Crystal & Symmetry & Case & Theory & Result & experiment \\
\hline
tetragonal MgAg$_2$SiTe$_4$ & No. 121 & under uniaxial strain of -1.5% in the [110] direction, other dimensions fixed & M08-SO & calculated direct gap E$_g$,dir 3.010 eV & - \\
Ag2CdSnTeS2Se & Cm & +2.4% uniaxial strain along [010] & SCAN0 & calculated direct gap E$_g$,dir 1.576 eV & - \\
rhombohedral CdZn$_5$S$_4$Te$_2$ & No. 146 & - & hybrid DFT (HSE06) & calculated direct gap E$_g$,dir 2.158 eV & - \\
Gd2S3-type Y2O3 & Pnma & at 10 GPa & HSE12 & calculated direct gap E$_g$,dir 4.679 eV & Y2O3 (cubic, Ia-3) at ambient pressure: band gap 5.6 eV \\
Nb2PbO6 & C2/c & - & hybrid DFT (HSE06) & calculated direct gap E$_g$,dir 4.004 eV & - \\
triclinic C$_{10}$H$_7$F$_2$N$_3$O & No. 2 & under 1 GPa & HSE06+D3 & calculated direct gap E$_g$,dir 4.298 eV & - \\
orthorhombic Ga$_2$AlB$_2$N$_5$ & No. 44 & sheared by +3.6% between the [010] and [001] axes & hybrid DFT (HSE06) & calculated direct gap E$_g$,dir 4.202 eV; median energy of optical excitations 10.61 eV & - \\
Sr3GeO & Pnma & +1.5% biaxial strain in the (001) plane & DFT (r2SCAN) & calculated direct gap E$_g$,dir 0.672 eV & - \\
tetragonal ordered Cs$_{0.5}$Na$_{0.5}$Br & No. 129 & biaxially strained by +1.5% in the (001) plane & hybrid DFT (HSE06) & calculated direct gap E$_g$,dir 5.206 eV; E$_{strain}$ 1.496 meV per atom; average in-plane stress (σ$_{xx}$ + σ$_{yy}$)/2 (tensile > 0) 0.441 GPa & - \\
trigonal CaMg$_5$As$_4$ & No. 164 & biaxially strained by +1% in the (0001) plane & HSEsol & calculated direct gap E$_g$,dir 1.747 eV & - \\
tetragonal NbSe$_2$ & No. 88 & - & hybrid DFT (HSE06) & calculated direct gap E$_g$,dir 0.541 eV & - \\
rhombohedral TaCoSi & No. 166 & - & hybrid DFT (HSE06) & calculated direct gap E$_g$,dir 0.698 eV; directionally averaged hole effective mass (harmonic mean) 0.641 mₑ; Voigt–Reuss–Hill shear modulus 107.7 GPa; polycrystalline Young's modulus (Hill) 274.1 GPa; elastic constant C$_{11}$ 329.3 GPa; elastic constant C$_{12}$ 130.0 GPa & - \\
triclinic ordered MgSnTe$_{0.75}$S$_{0.25}$Se & No. 1 & - & DFT (r2SCAN) & calculated direct gap E$_g$,dir 1.122 eV & - \\
rhombohedral Y$_3$ScO$_6$ & No. 148 & - & DD-RSH-CAM & calculated direct gap E$_g$,dir 7.473 eV & - \\
HfS2 & Pnma & - & GLLB-SC & calculated direct gap E$_g$,dir 1.233 eV & - \\
rhombohedral InTlF$_6$ & No. 148 & - & DD-r²SCANH & calculated direct gap E$_g$,dir 7.023 eV & - \\
trigonal GaBP$_2$ & No. 156 & biaxially strained by +1.6% in the (11$\bar{2}$0) plane & evGW0@r²SCAN & calculated direct gap E$_g$,dir 1.359 eV & - \\
rhombohedral Ge$_2$Bi$_2$S$_2$Te$_3$ & No. 160 & (0001) biaxial strain, ε$_∥$ = +1.6%, ε$_⊥$ = 0 & rev-vdW-DF2 & calculated direct gap E$_g$,dir 0.534 eV & - \\
Ga2SeSTe & Cc & +3% shear strain between [010] and [001] & B1WC & calculated direct gap E$_g$,dir 2.775 eV; median energy of optical excitations 5.955 eV & - \\
orthorhombic Cu$_2$CdSiSe$_2$Te$_2$ & No. 42 & - & DFT (PBEsol) & calculated direct gap E$_g$,dir 0.193 eV & - \\
body-centered tetragonal NbO$_2$ & No. 88 & sheared by +1.2% between the [001] and [110] axes & hybrid DFT (HSE06) & calculated direct gap E$_g$,dir 1.602 eV; E$_{strain}$ 0.505 meV per atom; stress in shear 1.127 GPa & - \\
monoclinic ordered Mg$_{0.25}$Cd$_{0.25}$Zn$_{0.5}$O & No. 6 & - & HSE06@PBE & calculated direct gap E$_g$,dir 2.418 eV & - \\
tetragonal Mn$_2$SnSe$_4$ & No. 121 & - & hybrid DFT (HSE06) & calculated direct gap E$_g$,dir 1.910 eV; largest on-site spin moment 4.347 μ_B & - \\
monoclinic ordered Cd$_{0.4}$Hg$_{0.4}$Zn$_{0.2}$Se$_{0.6}$S$_{0.4}$ & No. 8 & biaxially strained by -1% in the (100) plane & DFT (r2SCAN) & calculated direct gap E$_g$,dir 0.445 eV & - \\